Simulation summary

AsPSnZn (No. 25), Cu at the Zn position, 1 out of 8 by PET-MAD-S 1.6 (machine-learned potential) => substitution energy 0.90 eV
AlNTi2 MAX phase, Ge at the Al position, 1 out of 8 by PET-OMAD-S (machine-learned potential) => substitution energy -0.33 eV
Ga2S2Te (No. 109), Ge at the Ga position, 1 out of 12 by MACE-MPA-0 (machine-learned potential) => substitution energy 1.32 eV
ordered Ge0.5Si0.5O2 (No. 65), Ag at the Si position, 1 out of 4 by PET-OMat-S (machine-learned potential) => substitution energy 9.69 eV
ordered In0.75Ga0.25Te0.5Se0.5 (No. 156), Cl at the Se position (next to 3 Ga), 1 out of 8 by LDA (remark: doubtful: it includes the strain energy of another functional's geometry) => substitution energy 0.09 eV
B2 IrAl (Pm-3m), Fe substituting for Al, 1 in 16 by SCAN (remark: doubtful: it includes the strain energy of another functional's geometry) => substitution energy 1.89 eV
osbornite (titanium(III) nitride), C at the N position, 1 out of 16 by PBE (remark: doubtful) => substitution energy 1.40 eV
O6Si2Ti (No. 5), F at the O position (site 3 of 3), 1 out of 24 by PBE => substitution energy 1.40 eV
WTaSeTe3 (P3m1), V substituting for W, 1 in 4 by MACE-MPA-0 (machine-learned potential) (remark: doubtful: it includes the strain energy of another functional's geometry) => substitution energy -0.39 eV
TiPt3Si4 (Pm), Ge substituting for Si (site 1 of 4), 1 in 16 by SevenNet-l3i5 (machine-learned potential) => substitution energy 0.23 eV
SnSi5C6 (P3m1), Al substituting for Si (site 1 of 5), 1 in 15 by PBE => substitution energy 1.13 eV
MgCu2 (R-3m), Cd substituting for Mg, under -1.5% of biaxial strain in the (111) plane, 1 in 8 by SevenNet-0 (machine-learned potential) => substitution energy 0.32 eV
carborundum (No. 156), P at the Si position (site 3 of 5), 1 out of 20 by PBE => substitution energy 1.77 eV
tetragonal perovskite potassium metaniobate, Ba at the K position, 1 out of 8 by PBEsol (remark: doubtful) => substitution energy -2.51 eV
C2Hf5N3 (No. 12), O at the N position (site 2 of 2), 1 out of 9 by SevenNet-0 (machine-learned potential) => substitution energy -1.54 eV
Fe2Ta (No. 227), vanadium at the Ta position, 1 out of 8 by MACE-MPA-0 (machine-learned potential) => substitution energy 0.52 eV
CNTi2 (No. 166), O at the N position, 1 out of 7 by SevenNet-l3i5 (machine-learned potential) => substitution energy -1.56 eV
GeSb4Te4 (No. 164), Sn at the Sb position (6-fold site), 1 out of 16 by PET-OMAD-S (machine-learned potential) => substitution energy -0.43 eV
Ir2Pd (No. 139), Ag at the Ir position, 1 out of 18 by PBE => substitution energy 1.11 eV
PtS4Se2Sn2 (No. 164), Br at the S position (next to 3 Sn), 1 out of 16 by r²SCAN+rVV10 (remark: doubtful: it includes the strain energy of another functional's geometry) => substitution energy 0.10 eV
Ge3SiSn2 (No. 156), Al at the Sn position (next to 3 Ge and 1 Si), 1 out of 8 by r²SCAN => substitution energy -0.08 eV
L12 LaTl3, Hg at the Tl position, 1 out of 24 by optB88-vdW (remark: doubtful: it includes the strain energy of another functional's geometry) => substitution energy -0.03 eV
Al2PAs (R3m), Sn substituting for As, under +1.2% of biaxial strain in the (0001) plane ({111} on the underlying cubic axes), 1 in 7 by LDA (remark: doubtful: it includes the strain energy of another functional's geometry) => substitution energy 2.52 eV
stishovite (SiO2) (P42/mnm), F substituting for O, 1 in 16 by r²SCAN+rVV10 => substitution energy 5.24 eV
LiPt2Sn (No. 194), Ni at the Li position, 1 out of 8 by PET-OMat-S (machine-learned potential) => substitution energy 1.41 eV
GeSi5 (Pmma), P substituting for Si (site 2 of 5), 1 in 40 by PBEsol => substitution energy 0.20 eV
AlZn (No. 166), In at the Al position, 1 out of 16 by PET-OMat-S (machine-learned potential) => substitution energy 0.59 eV
tungsten(IV) telluride, Sc at the W position in a sheet, 1 out of 12 by r²SCAN+rVV10 (remark: doubtful: it includes the strain energy of another functional's geometry) => substitution energy -1.36 eV
4H-zinc monosulfide, In at the Zn position (site 1 of 2), 1 out of 16 by PET-OMat-S (machine-learned potential) => substitution energy 1.34 eV
ordered Si0.5Ge2.5N4 (No. 6), Al at the Ge position (site 3 of 5), 1 out of 10 by PET-OMat-S+D3(BJ) (machine-learned potential) => substitution energy -1.45 eV
ordered Na0.5Li0.5NbO3 (No. 146), F at the O position (3-fold site), 1 out of 24 by r²SCAN (remark: doubtful: it includes the strain energy of another functional's geometry) => substitution energy 0.12 eV
GeO6Si2 (No. 5), In at the Ge position, 1 out of 4 by PET-OMat-S (machine-learned potential) => substitution energy 2.68 eV